[r2SCAN+rVV10 with HSE06 band edges] Co2FeAl(110) on a LaInO3(100) substrate (remark: this method failed a lab check: a barrier's change between two metals on one substrate): n-type SBH = 1.16 eV, p-type SBH = 3.19 eV